DFT results

We ran rev-vdW-DF2 on the formation of cyclo[CH2CHCHCHCHCH]* and H* from 1,3-cyclohexadiene adsorbed on Ru(10-15) (chd: 1,3-cyclohexadiene) (remark: not checked against measurements) and found that its energy of reaction with all species adsorbed separately is -0.41 eV. When the reaction O-H* + Si3H8 → O-SiH(SiH3)2* + H2 on model SiOCH: methylated a-SiO2, 2.8 Si-CH3 nm⁻², 1.4 OH nm⁻² (1.45 nm² supercell) is calculated with optB88-vdW//r2SCAN+rVV10 (remark: not checked against measurements; one patch of a glass that a learned potential made; the slab may have a lower form), the ΔEr for forming the adsorbed products from the non-interacting reactants is -1.27 eV, the net reaction energy with reactants and products at infinite separation is -1.18 eV and the byproduct desorption energy, E_des is 0.09 eV. We ran optB88-vdW//rev-vdW-DF2 on *MoO2 → *MoO + *O on Mo(321) predosed with silicon to 16.2 atoms nm⁻² (surface cell area 1.11 nm²) (remark: this method puts whole depositions too far uphill; the surface itself rearranges) and found that its energy of reaction with all species adsorbed separately is -0.07 eV. We ran optB88-vdW//r2SCAN+rVV10 on the reaction O-[C10H23Si]* + MoCl5 → O-MoCl4* + [C10H23Si]Cl at a full inhibitor layer of (dimethylamino)dimethyl(octyl)silane (bound by SiMe2(nOct)(NMe2) + H* → SiC10H23* + C2H7N; 2.7 per nm²), less one molecule per cell, on amorphous Al2O3 surface bearing 7.2 OH groups per nm² (1.11 nm² supercell) (remark: not checked against measurements; energies may be too low, as the slab itself rearranged; one patch of a glass that a learned potential made; the separated products may be too high; the slab has a lower form) and found that its net reaction energy with reactants and products at infinite separation is -0.06 eV.